First-principles data

SnAg2F6 (P-31m), with the lattice vectors of Na2SnF6 by r2SCAN+D3(BJ)-ATM → lowest zone-center optical phonon frequency (negative if imaginary) -80.45 cm^-1, mean electronic dielectric constant ε∞ 2.848, orientationally averaged refractive index in the long-wavelength limit 1.688
Ag2PdY3 (P4/mmm), at 0.5 gigapascals by HSE → lowest zone-center optical phonon frequency (negative if imaginary) 56.55 cm^-1
Mn3Pt2 (P4/mmm), +1% uniaxial strain along [100] by GGA-PBEsol (remark: not the ground state; doubtful) → lowest zone-center optical phonon frequency (negative if imaginary) 50.96 cm^-1
CrZr5 (P4/mmm) by r²SCAN → lowest zone-center optical phonon frequency (negative if imaginary) 66.64 cm^-1